First-principles data

Compound  Space group  Case  Functional  Remark  Result
orthorhombic CdLu₆SiZn₄  #65  -  PET-MAD-S 1.6 (machine-learned potential)  without LO-TO splitting  highest zone-center phonon frequency 248 cm-1
Zr2Ti3Ge4  P21/c  +2.4% biaxial strain in the (001) plane, other dimensions held  r2SCAN meta-GGA  -  density of states within about 0.4 eV of the Fermi level 0.607 states/eV per atom; energy relative to the unstrained cell 19.28 meV/atom; mean in-plane stress, positive in tension 7.321 GPa
triclinic C₁₂H₁₂Cl₄N₂Ni  #2  -  rVV10  -  theoretical band gap 0.59 eV
Ca2ScO3F  P4/nmm  -  SevenNet-l3i5 (machine-learned potential)  without LO-TO splitting  highest zone-center phonon frequency 672 cm-1